First-principles data

the Si(110)/Ca$_{2}$GeO$_{4}$(010) interface was studied in r2SCAN+rVV10 with HSE06 band edges, where its valence-band offset (film minus the substrate) equals 3.46 eV and its conduction-band offset (film minus the substrate) equals -0.873 eV.

F-43m YNiSb(100) on Fm-3m Xe(100), fit 4 was studied in r2SCAN+rVV10 with HSE06 band edges, where its valence-band offset (film minus the substrate) equals 5.62 eV and its conduction-band offset (film minus the substrate) equals -0.947 eV.

Within r2SCAN+rVV10 with HSE06 band edges, the cubic La$_{2}$O$_{3}$(110)/BP(110) interface is found to have a valence-band offset (film minus the substrate) of -1.09 eV and a conduction-band offset (film minus the substrate) of 1.87 eV.

Within r2SCAN+rVV10 with HSE06 band edges, the CaTiO$_{3}$(010)/NaCl(100) interface is found to have a valence-band offset (film minus the substrate) of 0.248 eV and a conduction-band offset (film minus the substrate) of -2.51 eV.